First-principles data

formula  space group  case  theory  remark  activation energy for F diffusion in the perfect crystal from MD with a universal potential [eV]
ScZrF₇  #18  element: F, temperature: 800, vacancies: 0  PET-MAD, by classical dynamics  from simulated cells that differ widely  0.45